DFT results

rev-vdW-DF2 gives the band of the O-H stretch of weakly hydrogen-bonded OH bonded to two Zn (one mode per cell) at the reacting site before the step O-H* + O-SiH3* → (O)2SiH2* + H2 (earlier: SiH3(NiPr2) binds at O-H and loses NiPr2 as HNiPr2) on a-InGaZnO4 with 6.9 surface OH sites per nm² (1.2 nm² supercell) (remark: one small patch, and a learned potential made the glass) an average length of the bonds undergoing the stretching vibration of 0.983 Å. PW6B95-D3(BJ)//ωB97X-D3(BJ) predicts that the exit-channel complex of the gas-phase PtF6 + SiCl3 → PtF5 + SiCl3F abstraction (S = 1/2) (remark: not checked against measurements; strong spin-orbit coupling is left out) has a H(298 K) − ΣH(free reactants, 298 K) of -547.9 kJ/mol. HSE06 predicts that technetium at the aluminum position (Tc_Al) in aluminum nitride (charge +2, spin 1, about C3v symmetry, nucleus: Al with 4 N at 1.86 to 1.97 Å, 3.07 Å from the atom with the most spin, mean of 3 alike) (remark: the isotropic part lacks core polarization) has an aluminum-27 A-tensor principal value closest to zero of 10.1 MHz, an intermediate-magnitude principal component of A(²⁷Al) of 10.5 MHz and a principal ²⁷Al hyperfine coupling of largest magnitude of 14.8 MHz. PBEsol predicts that a freestanding 1.13-nm-thick (111)-oriented thin film of platinum (space group Fm-3m) (5-atomic-layer slab, ordered O adsorption on the top side at a coverage of 7.5 × 10¹⁴ atoms/cm²) has a separation of atomic planes 1 and 2 from the top after relaxation of 2.288 Å, a separation of atomic planes 2 and 3 from the top after relaxation of 2.267 Å and a separation of atomic planes 3 and 4 from the top after relaxation of 2.253 Å. HSE06-D3(BJ)//r2SCAN+rVV10 gives the etch step (*O)3SiF + HF(g) + iPrOH(g) → (*O)2SiF2 + *OH + CH3(CH(CH3)(OH))(g) (HF breaking the Si-O back bond, with iPrOH as the proton's relay) on amorphous SiO2 slab terminated with OH at an areal density of 4.1 nm⁻² (Si site with initial bond lengths Si-F 1.58 Å and Si-O 1.60, 1.61, 1.63 Å, breaking the 1.61 Å bond, 1.45 nm² cell) (remark: r2SCAN+rVV10 missed its lab check on barriers; a higher saddle may lie on the way; one patch of a glass that a learned potential made; one site of one small amorphous model; the reference surface relaxed to a lower form; the surface is metastable, as it has a lower form) an E_a (from the adsorbed state) of 1.19 eV. rev-vdW-DF2 gives the reaction Cu(P(CH3)3)(acac)* → Cu(acac)* + P(CH3)3* on Al-terminated θ-CuAl2(001) precovered with 15.9 Al per nm² (1.83 nm² cell, acac: acetylacetonate) (remark: this method missed its lab check on clean surfaces' barriers) an E_TS relative to the gas-phase reactant of -2.43 eV. optB88-vdW//rev-vdW-DF2 predicts that the surface reaction CCHNH_ads → CCHN_ads + H_ads on CoSi2(110), Co/Si termination (remark: not checked against measurements) has a reaction energy at infinite separation of the adsorbed species of 0.19 eV. HSE06 ΔSCF on r2SCAN+rVV10 geometries predicts that a surface Hf atom (bonded to 6 O and H, and to Si of the adsorbate; 1.6 Å below the adsorbate-free surface's top heavy atom) beside intact adsorbed SiH2 on amorphous HfO2 with 6.7 OH per nm² (coverage 0.84 per nm²) (remark: its lab check passed, but had no case like this; one small patch, and a learned potential made the glass; its calibration, in a metal, may not carry over; at best metastable, as a reacted form is lower; a bond of the surface opens; less sure for a transition metal in a compound) has a Hf 4f7/2 core ionization energy (relative to the vacuum level of the surface with no adsorbate, calibrated using one experimental peak) of 20.01 eV. r2SCAN+rVV10//rev-vdW-DF2 gives SiCl2I2 adsorbate on Mo5Si3(110), Si-terminated (remark: the same calculation in rev-vdW-DF2 missed its lab check on binding energies) a harmonic ΔG_ads at 200 °C, 10 Pa of 0.56 eV, a harmonic ΔG_ads at 300 °C, 10 Pa of 0.82 eV and a harmonic ΔG_ads at 400 °C, 10 Pa of 1.08 eV. HSE06 predicts that V_O+SH near the interface of amorphous Al2O3 on amorphous InGaZnO4 (depth in a-Al2O3 = 0.6 Å, relative to interface 1) (remark: one site in one model; a lower structure may be missing; the passivant doesn't stay bonded at the defect; its depth differs with its charge; not checked against measurements) has a SH-radical binding energy (bound if >0), q = +2 before and after binding of -0.78 eV. r2SCAN gives a Zn atom (bonded to 5 O; 3.85 Å from the defect) at an O vacancy (charge 0; the missing O was bonded to 2 In, 1 Ga and 1 Zn; nearest metals In at 1.7 Å, Ga at 1.8 Å, In at 2.7 Å, Zn at 2.7 Å and Ga at 3.6 Å) in a-InGaZnO (In:Ga:Zn = 3:1:2) (remark: such values missed their lab check; a learned potential made the glass; the sign means little, as η is near 1) a ⁶⁷Zn quadrupole coupling constant (C_Q) of -15.7 MHz and a η_Q of 1. LAK on r2SCAN geometries predicts that a Ga atom (bonded to 4 O; 1.91 Å from the defect) at an O vacancy (charge +2; the missing O was bonded to 3 Ga; nearest metals Ga at 1.9 Å, Ga at 1.9 Å, Ga at 2.0 Å, Ga at 3.5 Å and Ga at 3.6 Å) in a-In-Ga-O (cation ratio In:Ga = 1:5) (remark: such values missed their lab check; a learned potential made the glass) has a ⁷¹Ga C_Q of -17.6 MHz. BEEF-vdW on rev-vdW-DF2 geometries predicts that an ordered monolayer of the phosphonic acid C7H9O3P (R-PO(OH)2 → RPO3H* + ½ H2, R = benzyl) on bare Ir(111) (3.93 molecules per nm², 2 per cell) (remark: this kind of calculation missed its lab check; such changes were mostly too negative) has a work-function modification Δϕ due to the coating of -2.10 eV. rev-vdW-DF2 predicts that bond scission in CH3OH* to give CH3* and OH* on Mo(321) with a pre-existing C6H6 adlayer of density 1.2 nm⁻² (1.67 nm² surface supercell) has a breaking C-O bond distance at the TS of 1.99 Å, an imaginary frequency of the transition state (magnitude, rigid slab) of 501 cm-1, a net Bader charge of the adsorbate at the transition state of -0.36 e and a ZPE difference between transition state and initial state of -0.13 eV. HISS predicts that Ti on Si's site next to interstitial H in beta-Si3N4 (space group P63/m) (net spin 1 μB at charge 0 and 0 μB at charge -1, in a metastable form at charge 0) (remark: this method missed its lab check) has an ε(0/1-) − E_v of 2.84 eV and an E_c − ε(0/1-) of 3.78 eV. r2SCAN gives an O atom (bonded to 3 In; to 3 In and 1 Zn without the defect; 1.52 Å from the defect) at interstitial H (charge +1; as a hydroxyl; nearest metals In at 2.6 Å, In at 2.7 Å, In at 2.7 Å, Zn at 2.8 Å and In at 2.9 Å) in a-In-Zn-O (cation ratio In:Zn = 2:1) (remark: such values missed their lab check; a learned potential made the glass; includes a lasting rearrangement of the glass) a ¹⁷O quadrupole coupling constant (C_Q) of 2.90 MHz and a η_Q of 0.73. PBEsol ΔSCF on r2SCAN+rVV10 geometries predicts that an S atom (in a molecule with no bond to the surface; bonded to H and C; accepting an H bond from O, donating an H bond to O) of intact adsorbed HexSH on hydroxylated α-Al2O3(0001) surface with 15.3 bridging OH groups per nm² (adsorbed at an areal density of 0.73/nm²) (remark: its lab check passed, but had no case like this) has a S 2p3/2 core ionization energy (relative to the vacuum level of the surface with no adsorbate, calibrated using one experimental peak) of 167.57 eV. rev-vdW-DF2 gives one bromine atom replacing a host atom 3.4 Å beneath the (100) face of ferromagnetic nickel (remark: this method missed its lab check on pure metals) a substitution energy with Br referenced to HBr(g) − ½ H2(g) and Ni to ferromagnetic bulk Ni of 2.57 eV and an E_seg (vs. equivalent site 5.2 Å deep, negative when this site is preferred) of 0.01 eV. rev-vdW-DF2//r2SCAN+rVV10 gives the etch step (*Ge)3GeH + NF2(g) → (*Ge)3Ge• + NHF2(g) (NF2• taking H) on (111) surface of germanium with every outermost atom terminated by a single hydrogen atom (1.25 nm² supercell) (remark: r2SCAN+rVV10 missed its lab check on barriers; semilocal DFT tends to lower or remove radicals' barriers) an E_a (from the adsorbed state) of 0.10 eV, a TS energy relative to isolated reactants of 0.00 eV, an activation energy of the reverse reaction starting from the adsorbed products of 0.45 eV and a maximum energy increase from any state to any later state along the reaction path, counting desorption of 0.20 eV. r2SCAN gives nitrogen at the oxygen position (N_O) in magnesium oxide (net magnetization 2 μB (q = +1), 1 μB (q = 0)) (remark: from an extrapolated curve; such values missed their lab check) a Franck–Condon shift d_FC in charge state +1, from the geometry of charge state 0 of 0.85 eV and a Huang–Rhys S of the final charge state +1 after a vertical transition at the geometry of charge state 0 of 13. HSE06 gives cobalt at the zirconium position (Co_Zr) in monoclinic zirconia (charge -2, spin 3/2, about C1 symmetry, nucleus: Zr with 7 O at 1.97 to 2.34 Å, 3.85 Å from the atom with the most spin) (remark: hardly checked against measurements for such a metal; the isotropic part is numerically unsure by about 3 MHz; the isotropic part lacks core polarization) a ⁹¹Zr isotropic hyperfine coupling constant of -2.00 MHz. HSE06 gives lithium at an interstitial site (Li_i) in zinc-blende cadmium sulfide (Δμ_i = 0 for all elements, relative to the elemental phases) (remark: a lower state may be missing; not checked against measurements) a formation energy ΔE_f with the Fermi level at the center of the bandgap of -1.76 eV, an equilibrium charge state for a mid-gap Fermi level of 1 e and a formation energy (charge +1, Fermi level at VBM) of -2.82 eV. LAK on r2SCAN geometries predicts that a Zn atom (bonded to 4 O; 2.62 Å from the defect) at interstitial H (charge +1; as a hydroxyl; nearest metals Ga at 2.4 Å, Zn at 2.6 Å, Zn at 2.6 Å, Ga at 2.8 Å and Zn at 3.1 Å) in a-InGaZnO (In:Ga:Zn = 1:3:6) (remark: such values missed their lab check; a learned potential made the glass) has a ⁶⁷Zn quadrupole coupling constant (C_Q) of 16.6 MHz. r2SCAN on HSE06 geometries gives Mg on Si's site next to Si on C's site in 4H-SiC (space group P63mc) (4H polytype, charge +3, spin 1/2, on the quasi-cubic site of C and the quasi-cubic site of Si, about Cs symmetry, nucleus: Si with 4 C at 1.88 to 1.93 Å, 2.93 Å from the atom with the most spin) a spin density integrated over the atom's Voronoi cell of 0.015 electrons. HSE06 on r2SCAN geometries predicts that an In atom (bonded to 6 O; to 5 O without the defect; 3.44 Å from the defect) at an O vacancy holding one H (charge +1; as H on metal; the missing O was bonded to 3 Ga; nearest metals Ga at 1.9 Å, Ga at 1.9 Å, Ga at 2.6 Å, In at 3.2 Å and Ga at 3.3 Å) in a-In-Ga-O (cation ratio In:Ga = 1:2) (remark: such values missed their lab check, which had only other elements; a learned potential made the glass) has a nuclear quadrupole interaction constant C_Q(¹¹⁵In) of -156 MHz. HSE06 gives an O vacancy with added H near the interface of SiO2 on the polar faces of 4H-SiC (model 3) (d = 0.8 Å into a-SiO2 from interface 1, 4H-SiC(0001) Si face / a-SiO2) (remark: one site in one model) a M_tot (spin) for charge state +1 of 0.00 μ_B, a nearest-neighbor distance of the H atom, to Si, charge state +1 of 1.588 Å and an intrinsic atomic orbital (IAO) partial charge of H in charge state +1 of -0.19 e. ωB97M-V/SMD//B3LYP-D4 predicts that the aqueous cleavage of the Ge-Si bond of GeH(SiH3)(OH)-SiH3 (a cluster model of SiGe) by HF with H3O⁺ (3 further explicit waters, etchant at 1 mol/L, its parts already together, direct path with no adduct) (remark: this method missed its lab check; ωB97M-V's barriers for Ge and SiGe are far above those from measured etch rates) has a gas-phase electronic component of the free-energy barrier at 25 °C of 126.1 kJ/mol, an implicit solvation term in ΔG‡ (25 °C) of -30.1 kJ/mol, a vibrational zero-point term in the activation Gibbs energy at T = 25 °C of 3.1 kJ/mol, a ΔH_therm contribution to ΔG‡(25 °C) of 1.2 kJ/mol and a -TΔS term in the Gibbs free energy barrier at 25 °C of 52.5 kJ/mol. PBE0-D3(BJ)/SMD//B3LYP-D4 predicts that the aqueous cleavage of the Si-Sb bond of SiH2(OH)-SbH2 (a cluster model of antimony-doped silicon) by water (helped by NH3) (extra explicit waters: 3, etchant: 1 M, mechanism: direct (no adduct), path: alternative to the lowest found) (remark: this method missed its lab check) has a Gibbs free energy barrier at 25 °C (largest rise from the reactants or any preceding minimum) of 59.7 kJ/mol. PBE0-D3(BJ)/SMD//B3LYP-D4 with no outer waters gives [Ge(H2O)4]²⁺(aq) + F⁻(aq) ⇌ [GeF(H2O)2]⁺(aq) + 2 H2O (remark: the same calculation in ωB97M-V/SMD missed its lab check; the method's mean absolute error on like measurements is 10.0 log units) a log10 of the complex formation constant at 25 °C of 28.1. LDA on r2SCAN+rVV10 geometries gives a metal-ferroelectric-metal stack of (001)-oriented P4mm PbZr0.5Ti0.5O3 and Ir(001) electrodes at zero bias (17 cation layers thick, (Zr,Ti)O2-terminated, ordered alloy, fcc Ir electrodes strained to the film, abrupt single-domain model) (remark: the same calculation in r2SCAN+rVV10 missed its lab check; carriers spilled into the film in r2SCAN+rVV10, so barriers and fields reflect a pinned band edge, not the interface; includes any change in the interface's bonding) an electron barrier change ΔΦ_n upon polarization switching (away from the electrode minus toward it) of 1.05 eV. r2SCAN gives the Si vacancy (V_Si) near the Al2O3/4H-SiC(0001) interface (site bound to 4 C in 4H-SiC, 1.4 Å from interface 2, where its (000-1) carbon face meets Al2O3) (remark: one site in one model; the defect moves or rebonds away from this site; includes a wider rearrangement of the stack; not converged with the cell's size; the same calculation in HSE06 missed its lab check) a (+2/0) charge transition level above the VBM of 4H-SiC of 2.39 eV. PBEsol gives a (110) superlattice of perovskite CaTiO3 and CaZrO3 (1 and 1 cation planes in turn, stress-free, space group P21/c) (remark: not checked against measurements) a lowest optical phonon frequency ω(Γ) for the 40-atom cell with no LO-TO correction of 83 cm-1 and a max. optical phonon freq. at Γ (40-atom cell, no NAC) of 782 cm-1.